## NiSb2S4 [R-3m]
r2SCAN+rVV10 results
crystal density: 4.85 g/cm3
cohesive energy: 3.54 eV per atom

## WMo2N6 [#155]
r²SCAN results
crystal density: 8.96 g/cm3
formation energy ΔEcp relative to the most competing phases: 81 meV atom⁻¹
cohesive energy: 5.72 eV per atom